Calculated properties

PBEsol on r2SCAN+rVV10 geometries gives (0001)-oriented wurtzite AlN between shorted (111)-oriented platinum electrodes (8 cation planes thick, fcc Pt strained to fit the film, abrupt single-domain model, with 1/3 N added for each outermost cation at its top interface, polarized toward the top interface) (remark: not checked against measurements; an electrode reconstructed; an electrode reconstructed in the reference capacitor; includes any change in the interface's reconstruction) an energy change on adding nitrogen to the stoichiometric interface from N2 at 0 K, no correction applied of 1.09 eV per N added.